Calculated properties

gaseous W(C2Me2)(CO)5 (name: (2-butyne)pentacarbonyltungsten) was studied in ωB97X-D3(BJ), where its shortest centre–ligand W–C bond distance equals 2.021 Å, its longest center-to-ligand W–C distance equals 2.342 Å, its smallest C–W–C valence angle equals 85 deg, its θ_max(C–W–C) equals 174 deg, its smallest C-W-C2Me2 angle equals 87 degrees and its largest C-W-C2Me2 angle equals 180 degrees.